Simulation summary

[r²SCAN+rVV10] W2Ga5 (100) (P4/mbm), 13.6-Å-thick slab: mean density of states in a window of roughly ±0.2 eV centred on EF = 0.490 states/eV per atom
[PBE+D3(BJ)] ReSTe (P6_3mc), freestanding sheet, 1-layer-thick film: mean density of states in a window of roughly ±0.2 eV centred on EF = 0.751 states/eV per atom
[LDA] Ge2SbAuTe5 (11-20) (P3m1), 6.3-Å-thick slab (remark: doubtful): mean density of states in a window of roughly ±0.2 eV centred on EF = 0.253 states/eV per atom
[WC] Ag3Zn, (111) film, about 9 Å thick, with Pt for the outermost Ag (remark: doubtful): mean density of states in a window of roughly ±0.2 eV centred on EF = 0.348 states/eV per atom
[PBE] WCrSi4 (110) (C2/m), 11.6-Å-thick slab (remark: doubtful): mean density of states in a window of roughly ±0.2 eV centred on EF = 0.520 states/eV per atom
[PBE] PtGe2 (platinum digermanide), (010)-oriented film, ~12 Å thick: mean density of states in a window of roughly ±0.2 eV centred on EF = 0.480 states/eV per atom
[PBE] rock-salt InN (Fm-3m), (001) surface, 7.0 Å film (remark: doubtful): mean density of states in a window of roughly ±0.2 eV centred on EF = 0.119 states/eV per atom
[PBEsol] Y2Mn2AlSb (Amm2): mean density of states in a window of roughly ±0.2 eV centred on EF = 1.251 states/eV per atom, spin polarisation near the Fermi level = -28.55 %, largest local spin magnetic moment μ_spin = 2.792 μ_B
[LDA] Ta2Nb4C3 (C2/m), (110) surface, 11.9 Å film: mean density of states in a window of roughly ±0.2 eV centred on EF = 0.555 states/eV per atom
[PBE] Fe2P-type Pt2Ge (10-10) (P-62m), 17.6-Å-thick slab: mean density of states in a window of roughly ±0.2 eV centred on EF = 0.269 states/eV per atom
[PBE] B2 TiCo (110), 4.2-Å-thick slab: mean density of states in a window of roughly ±0.2 eV centred on EF = 0.936 states/eV per atom, largest local spin magnetic moment μ_spin = 0.000 μ_B
[PBE] RuCuAl4 (100) (I422), 11.9-Å-thick slab: mean density of states in a window of roughly ±0.2 eV centred on EF = 0.508 states/eV per atom
[PBEsol] CoRuGeSi (110) (P4mm), 6.6-Å-thick slab: mean density of states in a window of roughly ±0.2 eV centred on EF = 0.824 states/eV per atom, spin polarisation near the Fermi level = -12.77 %, largest local spin magnetic moment μ_spin = 0.544 μ_B
[PBE] B1 lanthanum monosulfide: mean density of states in a window of roughly ±0.2 eV centred on EF = 0.552 states/eV per atom, Fermi velocity averaged over the Fermi surface = 7.147 10⁵ m/s
[PBEsol] LiPt (P-6m2), (11-20) surface, 6.9 Å film (remark: doubtful): mean density of states in a window of roughly ±0.2 eV centred on EF = 0.500 states/eV per atom
[optB88-vdW] TaTe2 (tantalum ditelluride) (P6_3/mmc), freestanding sheet, 2-layer stack: mean density of states in a window of roughly ±0.2 eV centred on EF = 0.719 states/eV per atom
[PBE] TiSnSe4 (P2/m), freestanding sheet, 1-layer-thick film: mean density of states in a window of roughly ±0.2 eV centred on EF = 0.213 states/eV per atom
[PBE] TaGa3 (100) (I4/mmm), 5.8-Å-thick slab: mean density of states in a window of roughly ±0.2 eV centred on EF = 0.670 states/eV per atom
[r²SCAN] Y2Re2AlSb (010) (Amm2), 4.2-Å-thick slab: mean density of states in a window of roughly ±0.2 eV centred on EF = 0.748 states/eV per atom
[PW91] ZrCu2Cd (110) (Fm-3m), 4.5-Å-thick slab: mean density of states in a window of roughly ±0.2 eV centred on EF = 0.845 states/eV per atom
[r²SCAN] Ni3Te2 (001) (P2_1/m), 15.2-Å-thick slab: mean density of states in a window of roughly ±0.2 eV centred on EF = 0.755 states/eV per atom
[PBE] CuAl2SiN4 (P-6m2), (11-20) surface, 4.7 Å film: mean density of states in a window of roughly ±0.2 eV centred on EF = 0.299 states/eV per atom
[PBEsol] InPb, (010)-oriented film, film thickness ~10 Å, {110}-oriented with respect to the parent cubic axes, Mg in place of the outermost In (remark: doubtful): mean density of states in a window of roughly ±0.2 eV centred on EF = 0.525 states/eV per atom
[r²SCAN+rVV10] TaMoSe4 (Cm): mean density of states in a window of roughly ±0.2 eV centred on EF = 0.494 states/eV per atom
[r²SCAN] Fe5CoNi2 (010) (Cmm2), 9.6-Å-thick slab: mean density of states in a window of roughly ±0.2 eV centred on EF = 0.696 states/eV per atom, spin polarisation near the Fermi level = -61.33 %, largest local spin magnetic moment μ_spin = 3.153 μ_B
[PBEsol] Zr2CO (P4/mmm): mean density of states in a window of roughly ±0.2 eV centred on EF = 0.358 states/eV per atom, Fermi velocity averaged over the Fermi surface = 7.505 10⁵ m/s
[rev-vdW-DF2] TiW2 (010) (Cmmm), 13.5-Å-thick slab: mean density of states in a window of roughly ±0.2 eV centred on EF = 1.056 states/eV per atom
[RPBE+D3] AuLiGa (F-43m): mean density of states in a window of roughly ±0.2 eV centred on EF = 0.427 states/eV per atom, Fermi velocity averaged over the Fermi surface = 8.828 10⁵ m/s
[r²SCAN+rVV10] CuGaSSe (P3m1): mean density of states in a window of roughly ±0.2 eV centred on EF = 0.185 states/eV per atom, Fermi velocity averaged over the Fermi surface = 2.349 10⁵ m/s
[PBEsol] Ca2SnGe (010) (Amm2), 7.0-Å-thick slab: mean density of states in a window of roughly ±0.2 eV centred on EF = 0.512 states/eV per atom
[rev-vdW-DF2] LaRhSi3 (100) (I4mm), 8.5-Å-thick slab (remark: doubtful: the k-mesh, or the interpolation on it, may be too coarse): mean density of states in a window of roughly ±0.2 eV centred on EF = 0.452 states/eV per atom
[PBEsol] Au (gold) (Im-3m), (110) face, 4.7-Å-thick slab: mean density of states in a window of roughly ±0.2 eV centred on EF = 0.346 states/eV per atom